zincblende SiC, aluminum–vacancy complex (Al_{Si}–V_{C}), 3C polytype, charge 0, spin 1/2, about Cs symmetry, nucleus: Si with 4 C at 1.88 to 1.90 Å, 3.04 Å from the atom with the most spin by hybrid DFT (HSE06) (remark: the isotropic part lacks core polarization) => smallest-magnitude principal value of the ²⁹Si hyperfine tensor -16.1 MHz, ²⁹Si principal hyperfine coupling constant (intermediate in magnitude) -16.5 MHz, largest-magnitude principal value of the ²⁹Si hyperfine tensor -21.4 MHz
diamond cubic Si (space group Fd-3m), sulfur on a lattice site (S_{Si}), charge +1, spin 1/2, about Td symmetry, nucleus: Si with 4 Si at 2.35 to 2.37 Å, 3.77 Å from the atom with the most spin, mean of 12 alike by hybrid DFT (HSE06) (remark: the isotropic part lacks core polarization) => smallest-magnitude principal value of the ²⁹Si hyperfine tensor -9.55 MHz, ²⁹Si principal hyperfine coupling constant (intermediate in magnitude) -10.2 MHz, largest-magnitude principal value of the ²⁹Si hyperfine tensor -11.8 MHz